{"compound": "P_Si–H complex near the SiO2/Si(001) interface (model 3)", "system": "0.3 Å deep in Si, measured from interface 1", "method": "r²SCAN", "remark": "one site in one model; one charge is only metastable; the passivant doesn't stay bonded at the defect; the same calculation in HSE06 missed its lab check", "energy of the +2/+1 charge transition level above the valence-band maximum of silicon [eV]": -0.42, "energy of the +2/0 charge transition level above the valence-band maximum of silicon [eV]": -0.66, "energy of the +1/0 charge transition level above the valence-band maximum of silicon [eV]": -0.90}
{"compound": "(101)-oriented alpha-cristobalite SiO2 with 4.9 Q3 Si-OH surface sites per nm²", "system": "band of the skeletal bend at N bonded to two C, Hf and Zn (mixed with the skeletal bend at Hf bonded to three N and O; Zn-N stretch of N bonded to two C, Hf and Zn; one mode per cell) at the reacting site after the step Zn-O-H* + Hf(NMe2)4 → Zn-O-Hf(NMe2)3* + HNMe2 (earlier: ZnMe2 binds at O-H and loses Me as CH4, then H2O replaces the grafted group's Me with OH, releasing CH4), cell covering 1.6 square nanometres", "method": "GGA-PBEsol", "remark": "not checked against measurements; the product may have lower forms; rough, from few k-points", "infrared band strength per cell, summed over the two in-plane axes [km/mol]": 0.3}
{"compound": "Hf-O bond cleavage in the Hf(OH)3-OAl(OH)2(H2O) cluster model of doped or mixed HfO2 by H3PO4 in aqueous solution", "system": "plus 3 explicit H2O, etchant conc. 1 M, route beginning with attachment of the incoming group to the metal", "method": "ωB97M-V/C-PCM//B3LYP-D4", "remark": "this method missed its lab check; the change with temperature is unreliable; the metal has fewer neighbors than in many solids, so may react far more easily than its film; the metal may hold too few waters; ωB97M-V's barriers on metals are below measured ones; forms with a further bridge, which can be much lower, were left out", "lg(k/s⁻¹) per bond from Eyring theory at 80 °C and c(etchant) = 1 mol/L": 5.9, "lg(k/s⁻¹) per bond from Eyring theory at 160 °C and c(etchant) = 1 mol/L": 7.1}
{"compound": "amorphous InGaZnO4 of low density (4.75 g/cm³)", "system": "O atom (bonded to 1 In and 2 Ga; 3.52 Å from the defect) at an O vacancy with one H 4.3 Å away (charge +1; as H on metal; the missing O was bonded to 2 In and 1 Ga; the metals nearest to the vacant site are Ga at 1.9 Å, In at 2.4 Å, In at 2.9 Å, Zn at 3.3 Å and Zn at 4.0 Å)", "method": "r²SCAN", "remark": "such values missed their lab check; a learned potential made the glass", "C_Q (e²qQ/h) of ¹⁷O [MHz]": 5.14, "quadrupole asymmetry parameter η": 0.57}
{"compound": "α-Al2O3", "space_group": "R-3c, no. 167", "system": "Cr-on-Al substitution (CrAl), charge +2, spin 1/2, about C1 symmetry, nucleus: O with 3 Al at 1.88 to 2.02 Å and 1 Cr at 1.96 Å, 1.96 Å from the atom with the most spin", "method": "r2SCAN on HSE06 geometries", "e²qQ/h for ¹⁷O [MHz]": 3.29, "site spin magnetisation (Voronoi-cell integration) [electrons]": 0.009}
{"compound": "the gas-phase ligand exchange Ti(CH3)Cl3 + Zn(C2H5)2 → Ti(C2H5)Cl3 + Zn(C2H5)(CH3)", "method": "transition-state theory with Eckart tunneling on ωB97M-V//ωB97X-D3(BJ)", "remark": "not checked against measurements; a lower saddle may exist", "log10 of the per-collision reaction probability at 100 °C in the high-pressure limit": -10.3, "log10 of the per-collision reaction probability at 200 °C in the high-pressure limit": -9.6, "log10 of the per-collision reaction probability at 300 °C in the high-pressure limit": -9.1, "log10 of the per-collision reaction probability at 400 °C in the high-pressure limit": -8.7}
{"compound": "alpha-Ga2O3", "system": "Mg-on-Ga substitution (MgGa), charge state +1, free-carrier scattering neglected, defect concentration 1 × 10²⁰ cm⁻³", "method": "PBEsol (partly with r2SCAN force constants) + T-matrix and Boltzmann transport", "remark": "the same calculation in r2SCAN missed its lab check on dopants that give free carriers; the defect's scattering is probably a little low", "mean phonon-defect scattering rate at 1.5 THz (force-constant perturbation only) [ns⁻¹]": 2.7, "mean phonon-defect scattering rate at 2 THz (force-constant perturbation only) [ns⁻¹]": 9.2, "mean phonon-defect scattering rate at 3 THz (force-constant perturbation only) [ns⁻¹]": 73, "mean phonon-defect scattering rate at 4 THz (force-constant perturbation only) [ns⁻¹]": 92, "mean phonon-defect scattering rate at 6 THz (force-constant perturbation only) [ns⁻¹]": 100, "mean phonon-defect scattering rate at 8 THz (force-constant perturbation only) [ns⁻¹]": 140}
{"compound": "chlorinated m-HfO2(-111), Cl areal density 9.2 × 10¹⁴ cm⁻²", "system": "ligand transfer Cl* + Ga(CH3)3 → CH3* + GaCl(CH3)2, which hands CH3 to a top Hf atom (originally bonded to 4 O and 3 Cl), simulation cell with a 1.31 nm² cross-section parallel to the surface", "method": "ωB97M-V//r2SCAN+rVV10", "remark": "not checked against measurements; a far lower form of the product probably exists; includes the strain of a crowded layer", "ΔEr from isolated reactants to desorbed products [eV]": 0.55, "energy of reaction from the isolated reactants to the adsorbed products, without desorption [eV]": -0.16, "desorption energy of the gaseous reaction product [eV]": 0.72}
{"compound": "Rh", "space_group": "Fm-3m", "system": "cleavage through a sheet of Ni on Rh sites in the (111) plane, 4.0 Ni per nm² or 1 per 4 primitive cells of the plane, neutral cell, cut between atomic planes 2.19 Å apart", "method": "r2SCAN+rVV10 on r2SCAN geometries", "remark": "not checked against measurements; r2SCAN probably overstates the clean faces' magnetism", "change in unrelaxed cleavage energy per Ni atom with respect to the pristine crystal [eV]": -0.19, "maximum traction under rigid separation (estimated at the r2SCAN peak-traction opening) [GPa]": 35.9, "estimated change in peak cohesive stress (σ_max − σ_max,pure)/σ_max,pure at the r2SCAN peak-traction opening [%]": -3.2}
{"compound": "amorphous indium gallium oxide with an atomic In:Ga ratio of 1:5", "system": "O atom (bonded to 1 In and 2 Ga; 3.92 Å from the defect) at interstitial H (charge -1; as a hydroxyl; nearest metals Ga at 2.6 Å, Ga at 2.6 Å, Ga at 2.7 Å, Ga at 2.8 Å and Ga at 3.0 Å)", "method": "HSE06 on r2SCAN geometries", "remark": "such values missed their lab check; a learned potential made the glass; metals trap two of the electrons, and in HSE06 such forms are almost never as stable as charge +1; includes a lasting rearrangement of the glass", "C_Q (e²qQ/h) of ¹⁷O [MHz]": 5.06}
{"compound": "zinc-blende BP", "space_group": "F-43m", "system": "interstitial W", "method": "HSE", "remark": "a lower state may be missing; unreliable, as a larger cell changes the relaxation energy greatly; this method missed its lab check on levels", "lattice relaxation energy for electron capture by the +1 charge state [eV]": 0.30}
{"compound": "BN", "space_group": "F-43m", "system": "Mg on B's site, charge -1", "method": "HSE06 (partly with r2SCAN force constants) + T-matrix", "remark": "not checked against measurements; the defect's scattering is probably a little low; a charged defect's resonance can depend on the cell's size", "lowest resonant phonon-scattering frequency, sharp or broad, from the scattering phase shifts [THz]": 9.6}
{"compound": "rhombohedral InGaZnO4 (R3m) with Ta substituting for 11.1% of the Ga (1.4×10²¹ dopants per cm³)", "system": "Ga/Zn layer-ordered crystal, periodic neutral dopants on Cs sites, pristine r2SCAN cell, no SOC", "method": "HSE06 on r2SCAN geometries", "remark": "this method missed its lab check; another form is close in energy, and other methods may prefer it", "computed bandgap shift of the undoped host with the same number of added electrons and a uniform compensating background [eV]": -0.200, "optical band gap widening (undoped host, same electron concentration, jellium background) [eV]": 1.808, "electron optical mass in the jellium-doped pure host at equal carrier density [m₀]": 0.593, "Drude plasma frequency of the pristine host with the same electron concentration and a uniform compensating background [eV]": 2.52}
{"compound": "H2 adsorbed on Si-terminated Mo3Si(110) precovered with 17.7 H per nm²", "system": "1.35 nm² cell", "method": "rev-vdW-DF2", "remark": "an adsorbed state may be short-lived; the search may have missed a lower arrangement of the layer", "shortest H–Mo bond length between adsorbate and surface [Å]": 1.88, "length of the H–H bond in the adsorbed state [Å]": 0.85}
{"compound": "elementary step (CH3)2NNH2(ad) → CH3N(CH2)NH2(ad) + H(ad) on acac-modified Ir(111) (ligand density 3.1 nm⁻²)", "system": "1.61 nm² cell, acac: acetylacetonate", "method": "harmonic transition-state theory on RPBE//rev-vdW-DF2", "remark": "the layer has a lower arrangement that the search missed; the layer rearranges into a higher form than its reference, and a lower one may exist; the search may have missed a lower arrangement of the layer; may be too fast, as any rise to the separated fragments isn't counted; the reactant is unbound in this method, so this means little", "log10 of the forward rate constant in s⁻¹ at 200 °C": -14.0, "log10 of the forward rate constant in s⁻¹ at 300 °C": -9.7, "log10 of the forward rate constant in s⁻¹ at 400 °C": -6.8}
{"compound": "Al(CH3)3 adsorbed on a Ru(0001) slab already carrying 3.1 Me-amd per nm²", "system": "1.59 nm² cell, Me-amd: N,N'-dimethylacetamidinate", "method": "rev-vdW-DF2", "remark": "this method missed its lab check on clean surfaces; a pose with a barely broken bond is lower; an adsorbed state may be short-lived; it may split as it lands; the clean surface's cell may differ in width; it binds differently on the clean surface", "adsorption energy difference from the bare surface (positive if weaker) [eV]": 1.39}
{"compound": "amorphous InGaZnO_x (In/Ga/Zn molar ratio 2/1/1)", "system": "O atom (neighbours In at 2.08 Å (which has 4 O), In at 2.20 Å (5 O), In at 2.22 Å (5 O), In at 2.23 Å (5 O); 2.3 Å from the defect) at an O vacancy (charge 0; the missing O was bonded to 3 In; nearest metals In at 1.7 Å, In at 1.9 Å, In at 2.3 Å, In at 3.1 Å and Ga at 3.3 Å), 1 eV line broadening, absolute energy scale set by the measured peak of ZnO", "method": "r2SCAN with half a core hole", "remark": "such values missed their lab check; a learned potential made the glass", "O K-edge absorption threshold (taken at a cross-section of 0.25 Mb) [eV]": 530.96, "E_centroid (O K-edge XAS, 528–548 eV) [eV]": 538.25, "O K-edge XAS peak position (1st of 3 peaks) [eV]": 533.6, "position of the 2nd of 3 oxygen K-edge absorption peaks [eV]": 537.9, "energy of the 3rd of 3 peaks in the O K-edge XAS spectrum [eV]": 543.1}
{"compound": "amorphous As2Se3", "system": "one H2 molecule", "method": "transition-state theory on r2SCAN on r2SCAN+rVV10 geometries", "remark": "not checked against measurements; a learned potential made the glass; uncertain by an order of magnitude or more; a real film may be far more permeable; in some cells a lower path may be missing, or the top is approximate, as no saddle converged", "decadic logarithm of the gas permeability coefficient in mol/(m s Pa), low-concentration limit, 25 °C, median of 5 model cells": -24.5, "decadic logarithm of the gas permeability coefficient in mol/(m s Pa), low-concentration limit, 200 °C, median of 5 model cells": -20.1, "decadic logarithm of the gas permeability coefficient in mol/(m s Pa), low-concentration limit, 400 °C, median of 5 model cells": -17.8}
{"compound": "SiF2N(CH3)2* → N(CH3)2* + SiF2* on the Ni/Si-terminated NiSi(010) surface (b < a < c)", "method": "r2SCAN+rVV10//rev-vdW-DF2", "remark": "not checked against measurements", "ΔrE for separately adsorbed species [eV]": 0.07}
{"compound": "V2AlC", "space_group": "P63/mmc", "system": "Li migration by the vacancy mechanism, on Al's site, paired with a vacancy of Al", "method": "r²SCAN", "μ(Li) in the lowest-energy state [μ_B]": 0, "defect-induced volume change upon relaxation, lowest-energy state [Å3]": 0.2, "nearest lithium-vanadium separation in the lowest-energy state [Å]": 2.74, "nearest lithium-aluminum separation in the lowest-energy state [Å]": 2.82}
{"compound": "Co substituting for Al at the coincidence interface of RuAl(110) with O-terminated α-quartz SiO2(0001)", "system": "one solute atom per 1.26 nm², matched at 10:6 surface cells, rotated by 0°, SiO2 strained by 1.1% and -1%", "method": "GGA-PBEsol", "remark": "not checked against measurements; an idealized interface, with no sites tried inside the SiO2; the partner has distorted; the interface was relaxed in a higher electronic state", "E_seg at the most stable segregation site, relative to a substitutional site in bulk RuAl (negative if bound) [eV]": -0.30}
{"compound": "wurtzite AlN", "space_group": "P63mc, no. 186", "system": "Zr-Ti pair (ZrAl–TiAl), charge -1, spin 1/2, about Cs symmetry, nucleus: Al with 4 N at 1.84 to 1.90 Å, 3.27 Å from the atom with the most spin, mean of 2 alike", "method": "PBEsol on HSE06 geometries", "remark": "the ground state is unsure; the isotropic part lacks core polarization", "²⁷Al Fermi contact coupling A_iso [MHz]": 14.9, "²⁷Al dipolar hyperfine coupling b (A∥ = a_iso + 2b) [MHz]": 0.92}
{"compound": "gas-phase insertion reaction of GeH2 with AlCl3 giving Al(GeH2Cl)Cl2", "method": "ωB97X-D3(BJ)", "remark": "the bond is only partly broken in the product", "partial charge on the product's aluminum atom (Hirshfeld scheme) [e]": 0.36, "partial charge on the product's germanium atom (Hirshfeld scheme) [e]": 0.22}
{"compound": "antipolar orthorhombic (Pbca) Hf0.5Zr0.5O2 with Sr on 3.12% of the cation sites, compensating vacancies on 1.56% of the O sites and uncompensated vacancies on 1.56% of the O sites", "system": "stress-free, one quasi-random Zr16Hf15SrO62 cell", "method": "r2SCAN+rVV10", "remark": "not checked against measurements", "total energy difference with respect to the polar Pca2_1 polymorph [meV per formula unit]": -19.3}
{"compound": "cubic Sc2O3", "space_group": "Ia-3, no. 206", "system": "Zr-Zr pair (ZrSc–ZrSc), charge-state-specific ground-state geometry", "method": "HSE", "remark": "the pair may not be bound; not checked against measurements", "lowest principal value of the elastic dipole tensor for q = +2, EF = E_VBM (positive = expansive) [eV]": 4.5, "elastic dipole P_mid (intermediate eigenvalue, positive for outward expansion of the crystal), charge +2, EF = VBM [eV]": 4.7, "maximum principal elastic dipole, charge +2, EF − E_VBM = 0 (positive for expansion) [eV]": 4.9}
{"compound": "aqueous conversion of [In(C5H7O2)2(H2O)2]⁺ (octahedral, singlet, ligand bound by 4 carbonyl O) to [In(C5H7O2)2(H2O)3]⁺ (capped trigonal prismatic, singlet, ligand bound by 4 carbonyl O)", "system": "balanced by liquid water; ligand, in any protonation state: acetylacetonate", "method": "r2SCAN-D4/SMD//B3LYP-D4 with no outer waters", "remark": "not checked against measurements", "standard free energy change ΔG° at 25 °C [kJ/mol]": 16.3}
{"compound": "Te-doped 4H-SiC (P6₃mc, 1.56% of C sites substituted, 7.6×10²⁰ cm⁻³)", "system": "dopants neutral and periodically repeated, site with 4 Si nearest neighbours (hexagonal), cell held at the undoped r2SCAN lattice, Wyckoff site symmetry m, SOC off", "method": "LAK on r2SCAN geometries", "remark": "not checked against measurements; another form is close in energy, and other methods may prefer it", "change in CBM energy due to doping, with the host atom cores as reference [eV]": -0.055, "Bloch spectral weight of the CB edge [%]": 75, "Te contribution to the conduction band minimum [%]": 2.7}
{"compound": "gas-phase dissociation MgH(NEt2)⁺ → Mg(NEt2) + H⁺", "method": "ωB97M-V//ωB97X-D3(BJ)", "remark": "not checked against measurements", "reaction energy for dissociation at 0 K [eV]": 9.50}
{"compound": "gas-phase oxidative addition Ir(acac)(cod) + N2H4 → Ir(acac)(NH2)2(cod)", "system": "acac: acetylacetonate, cod: 1,5-cyclooctadiene", "method": "PBE0-D3(BJ)//ωB97X-D3(BJ)", "remark": "the same calculation in ωB97M-V missed its lab check on activation energies; spin-contaminated", "Δ‡H at 298 K (singlet PES, referenced to separated reactants) [kJ/mol]": 169.2}
{"compound": "decomposition of adsorbed CH3N(CH)CH to adsorbed CH3NCH and adsorbed CH on the Pt(111) surface", "method": "harmonic transition-state theory on optB88-vdW//rev-vdW-DF2", "remark": "the same calculation in rev-vdW-DF2 missed its lab check on barriers", "log10 of the forward rate constant in s⁻¹ at 200 °C": 3.2, "log10 of the forward rate constant in s⁻¹ at 300 °C": 5.1, "log10 of the forward rate constant in s⁻¹ at 400 °C": 6.5, "log10 of the site-normalized backward rate constant in s⁻¹ at unit coverages, 300 °C": 0.4}
{"compound": "reaction Mo(NH3)Cp2* → MoCp2* + NH3* on Mo/N-terminated β-Mo2N(001)", "method": "r2SCAN+rVV10//rev-vdW-DF2", "remark": "the same calculation in rev-vdW-DF2 missed its lab check; an adsorbate's ring lies on the surface, and has nearly left its metal; the barrier may be far too high, as the path may not begin at the reactant's lowest pose", "energy barrier for the surface reaction from the adsorbed initial state [eV]": 0.63}
{"compound": "distorted, bare (100) slab of cubic TaN", "system": "C atom (bonded to 3 H and C; one of 3 alike) of intact adsorbed dicobalt hexacarbonyl tert-butylacetylene, areal coverage of 0.65 per square nanometer", "method": "RPBE ΔSCF on r2SCAN+rVV10 geometries", "remark": "its lab check passed, but had no case like this; the thin slab distorts; the surface is metastable, as it has a lower form; a lower magnetic state wasn't used; partly dissociated, with a bond stretched by over 18%; the slab is probably too thin, so it may be 0.4 eV off; the hole is probably overscreened in this small cell; a charge-transfer final state, so the main line may lie higher", "C 1s binding energy (referenced to the Fermi level, calibrated to one measured line) [eV]": 284.70}